Compound & System & Theory & Remark & Electron binding energy of occupied level 8, numbered downward from the highest with degenerate levels taken together [eV] & Electron binding energy of occupied level 9, numbered downward from the highest with degenerate levels taken together [eV] & Electron binding energy of occupied level 10, numbered downward from the highest with degenerate levels taken together [eV] & Electron binding energy of occupied level 11, numbered downward from the highest with degenerate levels taken together [eV] & Electron binding energy of occupied level 12, numbered downward from the highest with degenerate levels taken together [eV] & Electron binding energy of occupied level 13, numbered downward from the highest with degenerate levels taken together [eV] \\
\hline
gaseous Sn(CH2Ph)Cl3 & name: (benzyl)trichlorotin & G0W0@ωB97X-D3(BJ)//ωB97X-D3(BJ) & not checked against measurements & 13.5 & 13.7 & 14.5 & 14.8 & 16.0 & 16.8 \\
gaseous Al(nPr)Cl2 & name: dichloro(propyl)aluminium & G0W0@ωB97X-D3(BJ)//ωB97X-D3(BJ) & not checked against measurements & 13.3 & 13.6 & 14.4 & 14.9 & 15.8 & 16.3 \\
gaseous SnMe3(Me-amd) & name: (N,N'-dimethylacetamidinato)trimethyltin & G0W0@ωB97X-D3(BJ)//ωB97X-D3(BJ) & not checked against measurements & 13.5 & 13.7 & 13.8 & 13.9 & 14.3 & 14.6 \\